Simulation summary

| crystal | space group | method | remark | result |
|---|---|---|---|---|
| MnFeGe | P-62m | DFT-r2SCAN | - | largest atomic moment 3.32 μB; magnetisation 1.55 T; size of the spin polarisation at Fermi level 67 %; lead of parallel spins over the best other order 48.2 meV per magnetic atom |
| OsTe16S7O56 | Pm | r²SCAN+rVV10 | the magnetic order is undecided | largest atomic moment 0.64 μB; magnetisation 0.02 T |
| GdBeGe | P63/mmc | DFT-r2SCAN | - | largest atomic moment 7.24 μB; magnetisation 1.61 T; size of the spin polarisation at Fermi level 40 %; lead of parallel spins over the best other order 33 meV per magnetic atom |
| AgCu6O8 | Fm-3m | DFT-r2SCAN | the magnetic order is undecided | largest atomic moment 0.36 μB; magnetisation 0.01 T; size of the spin polarisation at Fermi level 3 %; lead of parallel spins over the best other order -6 meV per magnetic atom |